Calculated properties

Task: estimate the DFT (PBEsol) result for Nb2Mo4Co3Ru3 (Pmm2) (2 + 2 superlattice).
Answer: average distance from Co to its 12 nearest neighbors 2.680 Å

Task: estimate the r2SCAN meta-GGA result for Mo<sub>4</sub>Rh<sub>2</sub>CoNi (Pmm2) (superlattice with a 1 + 1 repeat).
Answer: average distance from Co to its 12 nearest neighbors 2.676 Å

Q: What does DFT (PBEsol) give for CoFe3PdNi (Pm)?
A: The average distance from Co to its 12 nearest neighbors is 2.525 Å.

Task: estimate the r2SCAN meta-GGA result for CrIrCo (P2<sub>1</sub>/m).
Answer: average distance from Co to its 12 nearest neighbors 2.549 Å

Task: estimate the DFT (PBEsol) result for Co<sub>2</sub>NiPtCu<sub>6</sub> (Pm).
Answer: average distance from Co to its 12 nearest neighbors 2.515 Å